Computed values

compound, symmetry, system, functional, remark, result
Sr2Ca2SbBiO, I4mm, -, hybrid DFT (HSE06), doubtful: it includes the strain energy of another functional's geometry, formation energy -1.7 eV/atom
manganese cobalt silicide (Mn2Co3Si), Cmmm, -, DFT (r2SCAN), -, lowest optical phonon at the zone centre (negative if imaginary) 153.7 cm⁻¹
Ni-Cu compound Ni13Cu3, Amm2, "lithium-on-nickel substitution (Li_Ni) (site 2 of 7), site fraction 1/26", PET-OMat-S (machine-learned potential), -, substitution energy 0.0 eV
G-phase Ti6Ni7Al16, -, "neutral nickel monovacancy (V_Ni) (site 2 of 2), cell size N_atoms = 29", BLYP, -, density of states within about 0.4 eV of the Fermi level 0.456 states/eV per atom
Ga2Al3BAs6, Pm, -, DFT (r2SCAN), -, lattice constant a 6.787 Å; lattice constant b 3.908 Å; lattice constant c 9.609 Å
VSe (vanadium(II) selenide), Cmcm, "molybdenum-on-vanadium substitution (Mo_V), site fraction 1/16", mBJ, -, net spin moment of the cell 1 μB; largest spin moment on one atom 2.433 μB
Ag-Sn-Bi compound AgSnBi, I4mm, "(100) surface plane, slab thickness = 8.4 Å", DFT (PBEsol), -, work function 4.2 eV
Nb6Zn2MgIn3, I4mm, -, DFT (PBEsol), -, volume 18 Å³/atom
Hf-Co compound Hf3Co, Cmcm, -, hybrid DFT (HSE06), -, formation energy 0.0 eV/atom
NiNb2S4TeSe, P-1, -, r2SCAN+D3(BJ), -, calculated band gap 0.0 eV
magnesium scandium tin oxide (MgSc2SnO6), P-3m1, "(10-10) surface plane, slab thickness = 5.8 Å", hybrid DFT (HSE06), -, ionization potential 6.4 eV
Zr4Co, Ibam, "(010) surface, 6.3 Å film", N12, doubtful: it includes the strain energy of another functional's geometry, surface energy 1.7 J/m2